wurtzite AlN in #186, C(N)–Sc(Al) complex, charge +3, C1 symmetry by HSE06 at r2SCAN's lattice -> bond length C-N (at the defect) 1.364 Å
α-cristobalite SiO2(101) with 2.4 OSiMe3 and 2.4 OH per nm², C atom (in a molecule with no bond to the surface; bonded to N and 3 C; one of 2 alike) of intact adsorbed W(NtBu)2(NMe2)2, coverage 0.61 per nm² by r2SCAN+rVV10 (remark: one of several forms of this termination) -> bond length C-N 1.43 Å, bond length C-C 1.53 Å, height above the adsorbate-free surface's top heavy atom 3.9 Å